First-principles data

Ti2CoPd (P4/mmm), (110) surface, 7.9 Å film | DFT-PBEsol | net magnetic moment μ: 0.00 μ_B/atom
FeNb2O6 (iron niobium oxide) (No. 12) | HISS | net magnetic moment μ: 0.44 μ_B/atom
MgV2O5 (Cmcm) | r2SCAN+D3(BJ) | net magnetic moment μ: 0.25 μ_B/atom
intermetallic Rh3Co3Al2 (No. 6) | HSEsol | net magnetic moment μ: 0.83 μ_B/atom
intermetallic ZrNbMn2 (No. 225), (110) slab, film thickness 4.4 Å | MS-PBEl | net magnetic moment μ: 0.96 μ_B/atom
LaNiO3 (C2/c), (010) surface, 10.9 Å film | DFT-r2SCAN | net magnetic moment μ: 0.20 μ_B/atom
IrCo3Si2 (iridium cobalt silicide) (No. 26) | DFT-HSE06 | net magnetic moment μ: 0.54 μ_B/atom
HfMnO4 (hafnium manganese oxide) (No. 13) | r2SCAN+rVV10 (remark: not the ground state) | net magnetic moment μ: 0.50 μ_B/atom
Co2TeO3Cl2 (P21/m), sheet, 2 layers | DFT-HSE06 | net magnetic moment μ: 0.75 μ_B/atom
intermetallic CePd2Al2In6 (No. 12) | DFT-r2SCAN | net magnetic moment μ: 0.10 μ_B/atom
MnRhTe (manganese rhodium telluride) (No. 216), (110) slab, film thickness 10.7 Å | HSEsol | net magnetic moment μ: 1.38 μ_B/atom
ordered EuSe1.5S0.5 (No. 44) | DFT-r2SCAN | net magnetic moment μ: 2.00 μ_B/atom
VCrIrSi (vanadium chromium iridium silicide) (No. 216), (110) slab, film thickness 6.2 Å | v2-sregTM (remark: doubtful) | net magnetic moment μ: 0.40 μ_B/atom
EuCuOSe (No. 129) | PBEsol+SOC | net magnetic moment μ: 1.52 μ_B/atom
intermetallic MnAuAg (No. 107), (110) slab, film thickness 4.7 Å | HSEsol | net magnetic moment μ: 1.58 μ_B/atom
MgCo4Ge6 (I-42m), (100) surface, 9.1 Å film | DFT-PBEsol | net magnetic moment μ: 0.09 μ_B/atom